Formula; Space group; Case; Functional; Result
Y2S2Te; Immm; -; r2SCAN; "density 4.054 g cm⁻³; average nearest-neighbor distance ⟨dNN⟩ 2.793 angstrom; unit-cell parameter a 4.195 angstrom; lattice parameter b 5.354 angstrom; length of lattice vector c 13.48 angstrom; mean distance d_avg of the 6 nearest atoms from the Y site 2.843 angstrom"
C3HfSiV3; No. 160; -; r2SCAN; "density 7.341 g cm⁻³; average nearest-neighbor distance ⟨dNN⟩ 2.141 angstrom; unit-cell parameter a 3.015 angstrom; length of lattice vector c 34.08 angstrom; avg. 1NN shell distance (V site) 2.063 angstrom"
Lu2NO; No. 227; -; r2SCAN; "density 12.08 g cm⁻³; average nearest-neighbor distance ⟨dNN⟩ 2.339 angstrom; unit-cell parameter a 9.419 angstrom"
CeInLi2; No. 123; P4/mmm-ordered, unlike-pair fraction 67%; PBEsol; "density 5.381 g cm⁻³; average nearest-neighbor distance ⟨dNN⟩ 3.000 angstrom"